Task: estimate the LDA result for AgGa (Pm-3m, #221).
Answer: E_f 0.06 eV per atom

Q: What does LDA give for HfSnPt2S8 (C2/m) (remark: doubtful: it includes the strain energy of another functional's geometry)?
A: The E_f is -0.84 eV per atom.

Experimentally, SnO2 (P42/mnm) has a formation enthalpy of -138.1 kcal/mol (291 K).
Task: estimate the r²SCAN result for SnO2 (Pbca).
Answer: E_f -1.84 eV per atom

Task: estimate the PET-MAD-S 1.6 (machine-learned potential) result for NaAgIn₂Se₄ (Aem2, #39).
Answer: E_f -0.71 eV per atom

Task: estimate the HSE06 result for CsMg₂Cd₂As₃ (Pmmm, #47) (remark: doubtful: it includes the strain energy of another functional's geometry).
Answer: E_f -0.57 eV per atom

Task: estimate the r²SCAN+rVV10 result for PbSnSe2 (Amm2).
Answer: E_f -0.55 eV per atom

Q: What does r²SCAN-L give for PdPtSi₂S₆ (Cm, #8) (remark: doubtful: it includes the strain energy of another functional's geometry)?
A: The E_f is -0.61 eV per atom.

In experiments on RuSi (phase not stated), the formation enthalpy is -84.5 kJ/mol (298 K).
Task: estimate the MS-B86bl result for RuSi (ruthenium monosilicide) (Pmmn, #59).
Answer: E_f -0.46 eV per atom